Calculations on Ba₂Rb₂AsSb (P4mm, no. 99) with HSE yield a computed band gap of 1.27 eV.
Calculations on the Hf-Au-Al compound HfAuAl (F4̄3m, no. 216) with PET-OMat-S (machine-learned potential) (remark: without LO-TO splitting) yield a highest zone-center phonon of 246 cm⁻¹.
Calculations on lanthanum copper oxide (LaCuO₂) (P6₃/mmc, no. 194) with r²SCAN yield a lattice constant a of 3.843 Å, a lattice constant c of 11.30 Å, a density of 5.385 g/cm³, a mean distance to the nearest neighbour of 1.963 Å, a shortest distance from O to its first shell of neighbours of 1.804 Å and a longest distance from O to its first shell of neighbours of 1.804 Å.
Calculations on zinc molybdenum nitride (ZnMoN₂) (P6₃/mmc, no. 194) ((101̄0) in-plane biaxial strain of +1.5%) with PET-MAD-S 1.6+D3(BJ) (machine-learned potential) (remark: without LO-TO splitting) yield a highest zone-center phonon of 741 cm⁻¹.